Computed values

[DFT-PBEsol] hexagonal SrGaSi (strontium gallium silicide) (space group P-6m2), (11-20) facet, 4.2 Å film: theoretical band gap = 0.00 eV
[HSE03] (001) tetragonal intermetallic Nb₂W surface (space group I4/mmm), 4.9 Å film (remark: doubtful): density of states within about 0.2 eV of the Fermi level = 0.854 states/eV per atom
[DFT-HSE06] (11-20) trigonal ordered Mg₀.₅Cd₀.₂₅Hg₀.₂₅Te surface (space group P3m1), 4.6 Å film: mean distance to the nearest neighbour = 2.737 Å, distance between the film's outermost nuclei = 2.829 Å, shortest distance between two atoms = 2.722 Å
[DFT-HSE06] Mg3La4Y (space group P4/mmm), (110) surface, 13.6 Å film: density of states within about 0.2 eV of the Fermi level = 1.033 states/eV per atom
[DFT-HSE06] orthorhombic WCrO₄ (tungsten chromium oxide) (space group Cmmm), (010) facet, 13.4 Å film (remark: not the ground state): work function = 4.67 eV
[r²SCAN+SOC] (010) orthorhombic intermetallic Ta₂WMo₂ surface (space group Fmm2), 9.1 Å film: work function = 4.75 eV
[DFT-PBEsol] (110) tetragonal intermetallic Ti₅WCo₄ surface (space group P4/mmm), 8.5 Å film: surface energy = 2.25 J/m2
[DFT-HSE06] Ruddlesden–Popper Ba₃Sn₂O₇, bismuth on the tin site, 1 in 4 (remark: doubtful): theoretical widest gap near the Fermi level = 1.101 eV, net spin moment of the cell = 0.500 μB, largest spin moment on one atom = 0.110 μB